First-principles data

At the PBE0 level, Ba3Zn3AsP2H3 in R3 shows a calculated direct gap Eg,dir of 2.997 eV.
Experiment gives unstrained ZnSnSb2 (chalcopyrite, I-42d) a band gap of 0.4 eV (298 K). At the HSE06 hybrid DFT level, chalcopyrite zinc tin antimonide (uniaxial strain ε = -3% along [110]) shows a calculated direct gap Eg,dir of 0.362 eV.